Task: estimate the r2SCAN-L result for Mo₂Sn₂Se₅S₃ in Pm.
Answer: mean density of states in a window of roughly ±0.4 eV centred on EF 0.388 states/eV per atom

Task: estimate the r2SCAN+rVV10 result for tellurium-site chlorine (ClTe) in Cu₂AlTeSe₂ in Cm (sublattice concentration 1/6) (remark: doubtful: it includes the strain energy of another functional's geometry).
Answer: substitution energy -1.17 eV

Q: What does HSE06 hybrid DFT give for the Pd₂Zn₃Al₂(100) surface in C2/m (film 8.7 angstroms in thickness) (remark: doubtful: it includes the strain energy of another functional's geometry)?
A: The γ_surf is 1.43 J m-2.

Task: estimate the HSE06 hybrid DFT result for a two-dimensional crystal of MgMn₂Cl₆ in C2/m (1L nanosheet) (remark: not the ground state).
Answer: E_vac − E_VBM 7.85 eV